Computed values

Q: What does r2SCAN meta-GGA give for wurtzite aluminium arsenide [P63mc]?
A: The net magnetic moment μ is 0.00 Bohr magnetons per atom.

Task: estimate the r²SCANh result for YMg3Sb5Se6S6 [Cm].
Answer: net magnetic moment μ 0.00 Bohr magnetons per atom

Q: What does r2SCAN meta-GGA give for intermetallic Pr3Tm [Pm-3m] (remark: 4f moments left out)?
A: The net magnetic moment μ is 0.00 Bohr magnetons per atom.

Task: estimate the r²SCAN+D4 result for AuSbTe3 [R-3m].
Answer: net magnetic moment μ 0.00 Bohr magnetons per atom

Task: estimate the r2SCAN meta-GGA result for intermetallic RbAg3Au2 [Cmcm].
Answer: net magnetic moment μ 0.00 Bohr magnetons per atom

Task: estimate the r2SCAN meta-GGA result for ScNb7Ni2 [P4/mmm].
Answer: net magnetic moment μ 0.00 Bohr magnetons per atom

Q: What does vdW-DF3-opt2 give for Hf2AsN2 [R-3m]?
A: The net magnetic moment μ is 0.00 Bohr magnetons per atom.

Task: estimate the r²SCANh result for ilmenite-type lithium metaniobate.
Answer: net magnetic moment μ 0.00 Bohr magnetons per atom

Q: What does DFT (PBEsol) give for NaPbPt6O8 (sodium lead platinum oxide) [Pm-3]?
A: The net magnetic moment μ is 0.00 Bohr magnetons per atom.

Task: estimate the r2SCAN meta-GGA result for Na2HgGeS4 [Pmn21].
Answer: net magnetic moment μ 0.00 Bohr magnetons per atom

Q: What does r2SCAN meta-GGA give for Y3ScSi4O14 [P2]?
A: The net magnetic moment μ is 0.00 Bohr magnetons per atom.

Q: What does r²SCAN+U give for NaMoO2 (sodium molybdenum oxide) [P63/mmc]?
A: The net magnetic moment μ is 0.00 Bohr magnetons per atom.